Simulation summary

CuAu-ordered Ga₂AsP [P4̄m2, #115] by r2SCAN with spin–orbit coupling => S_undoped(900 K) -210 uV/K
AgGaP2S6 [C2] by r2SCAN with spin–orbit coupling => S_undoped(900 K) -335 uV/K
GeSeS [Pmm2] by r2SCAN with spin–orbit coupling (remark: The undoped crystal's own electrons and holes change the coefficient by 10 μV/K or more up to 10¹⁸ per cm³ at 300 K, up to 10¹⁹ at 600 K and up to 10²⁰ at 900 K, and the second set's often at heavier doping and lower temperature too. Those values, of which some even have their sign reversed, hang on the gap, and on giving electrons and holes the same relaxation time. r2SCAN usually makes a gap too narrow. HSE06 gives these bands a gap of 0.92 eV) => S_undoped(300 K) -181 uV/K, S_undoped(600 K) -110 uV/K, S_undoped(900 K) -92 uV/K
Ba₂ZnAsN [P2₁/m, #11] by r2SCAN with spin–orbit coupling (remark: The undoped crystal's own electrons and holes change the coefficient by 10 μV/K or more up to 10¹⁸ per cm³ at 900 K, and the second set's often at heavier doping and lower temperature too. Those values hang on the gap, and on giving electrons and holes the same relaxation time. r2SCAN usually makes a gap too narrow. HSE06 gives these bands a gap of 1.31 eV) => intrinsic thermopower along the most conductive direction at 600 K 545 uV/K, intrinsic thermopower along the most conductive direction at 900 K 347 uV/K, intrinsic thermopower along the second most conductive direction at 600 K -402 uV/K, intrinsic thermopower along the second most conductive direction at 900 K -296 uV/K, intrinsic Seebeck coefficient along the least conductive principal axis at 600 K -373 uV/K, intrinsic Seebeck coefficient along the least conductive principal axis at 900 K -315 uV/K
InSeF [C2/m, #12] by r2SCAN with spin–orbit coupling => intrinsic thermopower along the most conductive direction at 900 K 124 uV/K, intrinsic thermopower along the second most conductive direction at 900 K -824 uV/K, intrinsic Seebeck coefficient along the least conductive principal axis at 900 K -726 uV/K
Ba₂Bi₂S₅ [C2/m, #12] by r2SCAN with spin–orbit coupling (remark: The undoped crystal's own electrons and holes change the coefficient by 10 μV/K or more up to 10¹⁸ per cm³ at 900 K, and the second set's often at heavier doping and lower temperature too. Those values hang on the gap, and on giving electrons and holes the same relaxation time. r2SCAN usually makes a gap too narrow. HSE06 gives these bands a gap of 1.28 eV) => S_undoped(600 K) 133 uV/K, S_undoped(900 K) 124 uV/K
PtSi₃P₂ [P1, #1] by HSE06 with spin–orbit coupling => S_undoped(600 K) -211 uV/K, S_undoped(900 K) -182 uV/K
HgCd4O5 [C2/m] by r2SCAN with spin–orbit coupling (remark: The undoped crystal's own electrons and holes change the coefficient by 10 μV/K or more up to 10²¹ per cm³ at 300 K, up to 10²¹ at 600 K and up to 10²¹ at 900 K, and the second set's often at heavier doping and lower temperature too. Those values hang on the overlap, and on giving electrons and holes the same relaxation time. r2SCAN can close a real gap) => S_undoped(300 K) 37 uV/K, S_undoped(600 K) 30 uV/K, S_undoped(900 K) 18 uV/K